With PBEsol at r2SCAN's lattice, we obtain for C on Si's site next to Si on C's site in 4H-SiC in P63mc (4H polytype, charge +1, Cs symmetry) a mean separation of the defect's carbon atom from 3 neighbouring carbon atoms in a cell of 96 lattice sites sampled at one k-point of 1.633 Å and a defect bond length d_Si-C from a single-k-point calculation in the 96-site supercell of 1.854 Å.